Simulation summary

formula	symmetry	method	result
coesite phosphoryl nitride	-	r2SCAN meta-GGA	hole self-trapping energy 0.56 eV; single-particle level of the hole polaron measured from the VBM 1.35 eV
Li2MgCl4	Cmmm	r2SCAN meta-GGA	hole self-trapping energy 0.95 eV; single-particle level of the hole polaron measured from the VBM 2.65 eV
tetragonal potassium yttrium tetrafluoride	P4/mmm	r2SCAN meta-GGA	hole self-trapping energy 1.62 eV; single-particle level of the hole polaron measured from the VBM 4.74 eV; hole hopping activation energy Ea 0.14 eV
cubic caesium hexafluoronickelate(IV)	Fm3̄m	r2SCAN meta-GGA	hole self-trapping energy 0.71 eV; single-particle level of the hole polaron measured from the VBM 1.59 eV
SD-Li₂PO₂N	-	r2SCAN meta-GGA	hole self-trapping energy 0.86 eV; single-particle level of the hole polaron measured from the VBM 2.01 eV
rhombohedral SrCaO₂	R3̄m	r2SCAN+rVV10	hole self-trapping energy 0.30 eV; single-particle level of the hole polaron measured from the VBM 1.09 eV
rock salt calcia	Fm3̄m	r2SCAN meta-GGA	hole self-trapping energy 0.18 eV; single-particle level of the hole polaron measured from the VBM 1.09 eV
layered α-lithium metaaluminate	-	r2SCAN+rVV10	hole self-trapping energy 0.71 eV; single-particle level of the hole polaron measured from the VBM 2.24 eV
rhombohedral Na₅(N₃)Cl₄	R3̄m	r2SCAN meta-GGA	hole self-trapping energy 0.89 eV; single-particle level of the hole polaron measured from the VBM 1.92 eV
Be3HCO3(OH)	Pm	r2SCAN+rVV10	hole self-trapping energy 0.52 eV; single-particle level of the hole polaron measured from the VBM 1.87 eV
rhombohedral MgZn₄Cl₁₀	R3̄m	r2SCAN+rVV10	hole self-trapping energy 0.54 eV; single-particle level of the hole polaron measured from the VBM 1.89 eV; hole hopping activation energy Ea 0.11 eV
rhombohedral cadmium hexafluorozirconate	R3̄	r2SCAN meta-GGA	hole self-trapping energy 1.83 eV; single-particle level of the hole polaron measured from the VBM 4.56 eV
cubic Mg₃NF₃	Pm3̄m	r2SCAN+rVV10	hole self-trapping energy 1.03 eV; single-particle level of the hole polaron measured from the VBM 2.54 eV
tetragonal Cs₃BeF₅	I4/mcm	r2SCAN meta-GGA	hole self-trapping energy 0.89 eV; single-particle level of the hole polaron measured from the VBM 2.00 eV
trigonal Na₃LiSc₂O₄F₂	P3m1	r2SCAN meta-GGA	hole self-trapping energy 0.65 eV; single-particle level of the hole polaron measured from the VBM 1.87 eV
orthorhombic caesium hydroxide	Pnma	r2SCAN meta-GGA	hole self-trapping energy 0.90 eV; single-particle level of the hole polaron measured from the VBM 2.36 eV
Na2MoO4	Fd-3m	r2SCAN meta-GGA	hole self-trapping energy 0.64 eV; single-particle level of the hole polaron measured from the VBM 1.63 eV
LiF	Fm-3m	r2SCAN meta-GGA	hole self-trapping energy 1.82 eV; single-particle level of the hole polaron measured from the VBM 4.91 eV
tetragonal CsLiBr₂	P4/nmm	r2SCAN+rVV10	hole self-trapping energy 0.89 eV; single-particle level of the hole polaron measured from the VBM 2.54 eV; hole hopping activation energy Ea 0.11 eV
tetragonal lithium metagallate	I4₁/amd	r2SCAN meta-GGA	hole self-trapping energy 0.51 eV; single-particle level of the hole polaron measured from the VBM 1.65 eV
tetragonal YBi₃(AsO₄)₄	P4̄m2	r2SCAN meta-GGA	hole self-trapping energy 0.12 eV; single-particle level of the hole polaron measured from the VBM 0.90 eV
PbHfO3	R3c	r2SCAN meta-GGA	hole self-trapping energy 0.25 eV; single-particle level of the hole polaron measured from the VBM 1.01 eV
Cs2BiF5	P-1	r2SCAN meta-GGA	hole self-trapping energy 1.79 eV; single-particle level of the hole polaron measured from the VBM 3.71 eV
antiperovskite lithium oxide bromide	Pm3̄m	r2SCAN meta-GGA	hole self-trapping energy 0.59 eV; single-particle level of the hole polaron measured from the VBM 1.75 eV